Simulation summary

Within r²SCAN+D3(BJ), the ordered Ba₀.₅Ca₁.₅Ge (1 1 0) surface [Pmc2₁, #26] (d_slab = 8.6 Å) is found to have a theoretical smallest direct gap of 0.402 eV.

Within HSE12s, the (110) surface of ZnSnBi2 [I-42d] (9.1 Å film) is found to have a theoretical smallest direct gap of 0.654 eV.

the FrK₂H₃ (112̄0) surface [P3̄m1, #164] (d_slab = 8.3 Å) was studied in MS1, where its electron affinity equals 0.70 eV.

Within SevenNet-l3i5 (machine-learned potential), Ru₄Ir₅Co₃ [P3m1, #156] is found to have an elastic constant C44 of 85.68 GPa and a Poisson's ratio (Hill average) of 0.348.

Within HSE06, a silicon substitutional on phosphorus in Cs₂PSe₅ [P1̄, #2] (substitution level 1/4) is found to have a theoretical widest gap near the Fermi level of 2.456 eV and a theoretical gap between filled and empty levels of 0.000 eV.

A neutral strontium-on-lead antisite in SrYPb₆ [Fm3̄m, #225] (cell size N_atoms = 32) was studied in HSE06, where its density of states within about 0.4 eV of the Fermi level equals 0.399 states/eV per atom.

An arsenic substitutional on sulfur in Al₂SSe₂ [I4₁md, #109] (substitution level 1/6) was studied in HSE06, where its theoretical widest gap near the Fermi level equals 1.726 eV, its theoretical gap between filled and empty levels equals 1.726 eV, its net spin moment of the cell equals 1 μB and its largest spin moment on one atom equals 0.431 μB.

the Zn₂Ga₂Al₃ (1 0 0) surface [C2/m, #12] (d_slab = 5.7 Å) was studied in HSE06, where its work function equals 4.37 eV.

the CrMo₂CN₂ (112̄0) surface [P6̄m2, #187] (d_slab = 5.6 Å) was studied in HSE06, where its density of states within about 0.2 eV of the Fermi level equals 0.317 states/eV per atom.

MgZnPbMnO₆ [R3, #146] was studied in r2SCAN (remark: doubtful), where its hole mass (harmonic mean over directions) equals 5.461 m_e.

Within BEEF-vdW, Pt6Ge3Si [C2/m] is found to have a density of states within about 0.4 eV of the Fermi level of 0.357 states/eV per atom.

the Ti₃Pt₂NiSi₃ (112̄0) surface [P3m1, #156] (d_slab = 4.1 Å) was studied in r2SCAN, where its electron affinity equals 4.06 eV.

A magnesium substitutional on indium (site 2 of 2) in In₂Ga₆AsSb₇ [P1, #1] (substitution level 1/6) was studied in PBEsol, where its substitution energy equals -0.12 eV.

Within r2SCAN, the CaCuBi (101̄0) surface [P6₃mc, #186] (d_slab = 4.0 Å) is found to have an electron affinity of 2.95 eV.

Within PET-OMAD-S (machine-learned potential), the Nb₂WTiC₄ (112̄0) surface [R3m, #160] (d_slab = 6.2 Å) is found to have a surface energy of 3.17 J/m2.

Within vdW-DF3-opt1, a zinc substitutional on gallium in ScIrGa [Pnma, #62] (substitution level 1/8) is found to have a density of states within about 0.4 eV of the Fermi level of 0.550 states/eV per atom.